Simulation summary

| Formula | Space group | Case | Method | Remark | Result |
|---|---|---|---|---|---|
| PdNi₄ | C2/m | - | PET-OMat-S (machine-learned potential) | - | lowest q = 0 optical phonon frequency ν_opt (minus sign if imaginary) 134.2 cm-1 |
| Ta₃Al₂C | P4₁32 | Ni_{Al} defect, sublattice concentration 1/16 | r2SCAN+rVV10 | doubtful | ΔE_sub -0.49 eV |